Computed values

Task: estimate the B3LYP-D4/C-PCM with no outer waters result for aqueous [Mo(NH3)(H2O)5]³⁺ (octahedral, quartet).
Answer: length of the Mo–ammine bond 2.180 Å, shortest bond distance between molybdenum and an aqua ligand 2.139 Å and max. molybdenum–water bond length r(Mo–O_w) 2.166 Å